When a sodium interstitial defect in 1T-HfS2 is calculated with DD-RSH-CAM, the distance from the Na atom to its nearest neighbour, S (charge +1) is 2.65 Å. We ran r²SCAN+rVV10 on sodium replacing cadmium in wurtzite CdS (P63mc) and found that its distance from the Na atom to its nearest neighbour, S (charge +1) is 2.53 Å, its displacement of the Na atom from the lattice site (charge +1) is 0.65 Å, its distance from the Na atom to its nearest neighbour, S (charge 0) is 2.62 Å and its displacement of the Na atom from the lattice site (charge 0) is 0.06 Å.